tetragonal BaSr₂GaO₄F (I4/mcm), p-type conduction by HSE06 with spin–orbit coupling -> thermoelectric power at 300 K and a carrier density of 1e+18 cm⁻³ 708 μV K⁻¹, thermoelectric power at 300 K and a carrier density of 1e+19 cm⁻³ 510 μV K⁻¹, thermoelectric power at 300 K and a carrier density of 1e+20 cm⁻³ 313 μV K⁻¹, thermoelectric power at 300 K and a carrier density of 1e+21 cm⁻³ 130 μV K⁻¹
rhombohedral ZnSe (R3m), CB electrons by r2SCAN with spin–orbit coupling -> thermoelectric power at 300 K and a carrier density of 1e+18 cm⁻³ -236 μV K⁻¹, thermoelectric power at 300 K and a carrier density of 1e+19 cm⁻³ -82 μV K⁻¹, thermoelectric power at 300 K and a carrier density of 1e+20 cm⁻³ -24 μV K⁻¹
monoclinic AgZnAsS₃ (Cc), p-type conduction by HSE06 with spin–orbit coupling -> thermoelectric power at 300 K and a carrier density of 1e+18 cm⁻³ 600 μV K⁻¹, thermoelectric power at 300 K and a carrier density of 1e+19 cm⁻³ 402 μV K⁻¹, thermoelectric power at 300 K and a carrier density of 1e+20 cm⁻³ 212 μV K⁻¹, thermoelectric power at 300 K and a carrier density of 1e+21 cm⁻³ 72 μV K⁻¹
hexagonal ErAgSi (P6̄2m), p-type conduction by DFT-HSE06 -> thermoelectric power at 300 K and a carrier density of 1e+18 cm⁻³ -18 μV K⁻¹, thermoelectric power at 300 K and a carrier density of 1e+19 cm⁻³ -18 μV K⁻¹, thermoelectric power at 300 K and a carrier density of 1e+20 cm⁻³ -16 μV K⁻¹, thermoelectric power at 300 K and a carrier density of 1e+21 cm⁻³ 36 μV K⁻¹
orthorhombic CdZn₄Te₄S (Imm2), CB electrons by r2SCAN with spin–orbit coupling -> thermoelectric power at 300 K and a carrier density of 1e+18 cm⁻³ -231 μV K⁻¹, thermoelectric power at 300 K and a carrier density of 1e+19 cm⁻³ -81 μV K⁻¹, thermoelectric power at 300 K and a carrier density of 1e+20 cm⁻³ -26 μV K⁻¹
monoclinic MgSnAsP (Cc), CB electrons by HSE06 with spin–orbit coupling -> thermoelectric power at 300 K and a carrier density of 1e+18 cm⁻³ -239 μV K⁻¹, thermoelectric power at 300 K and a carrier density of 1e+19 cm⁻³ -85 μV K⁻¹, thermoelectric power at 300 K and a carrier density of 1e+20 cm⁻³ -55 μV K⁻¹
LaMg3Bi3 (R-3), electrons by r2SCAN with spin–orbit coupling (remark: The undoped crystal's own electrons and holes change the coefficient by 10 μV/K or more up to 10¹⁹ per cm³ at 600 K and up to 10¹⁹ at 900 K, and the second set's often at heavier doping and lower temperature too. Those values, of which some even have their sign reversed, hang on the gap, and on giving electrons and holes the same relaxation time. r2SCAN usually makes a gap too narrow. HSE06 gives these bands a gap of 0.48 eV) -> thermoelectric power at 300 K and a carrier density of 1e+18 cm⁻³ -633 μV K⁻¹, thermoelectric power at 300 K and a carrier density of 1e+19 cm⁻³ -435 μV K⁻¹, thermoelectric power at 300 K and a carrier density of 1e+20 cm⁻³ -239 μV K⁻¹, thermoelectric power at 300 K and a carrier density of 1e+21 cm⁻³ -57 μV K⁻¹
monoclinic YSeF (P2₁/m), CB electrons by HSE06 with spin–orbit coupling -> thermoelectric power at 300 K and a carrier density of 1e+18 cm⁻³ -576 μV K⁻¹, thermoelectric power at 300 K and a carrier density of 1e+19 cm⁻³ -379 μV K⁻¹, thermoelectric power at 300 K and a carrier density of 1e+20 cm⁻³ -192 μV K⁻¹, thermoelectric power at 300 K and a carrier density of 1e+21 cm⁻³ -51 μV K⁻¹